DFT results

Formula & Space group & System & Method & Remark & Theoretical band gap Eg [eV] \\
\hline
Hg4Zn2S3Te3 & P3m1 & P = 3 GPa & r²SCANh & doubtful: the run may have ended in a false, metastable or unconverged electronic or spin state & 0.28 \\
Ag4AlGa3Se8 & C2 & at the lattice parameters of Ag4AlGa3S8 & r²SCAN & doubtful: the cells may differ in a second way, such as a distortion that only some of them made, so their differences needn't come from the stated change & 1.58 \\